DFT results

Compound & Case & Theory & Remark & Length of the F–Hf bond [angstrom] & F(surface)-Al(adsorbate) bond distance [angstrom] \\
\hline
amorphous HfO2 with 6.7 F per nm² & surface F atom (bonded to Hf, and to Al of the adsorbate; 2.2 Å below the adsorbate-free surface's top heavy atom) beside intact adsorbed AlCl3, coverage 0.84 per nm² & r2SCAN+rVV10 & one small patch, and a learned potential made the glass; the surface is metastable, as it has a lower form & 2.24 & 1.74 \\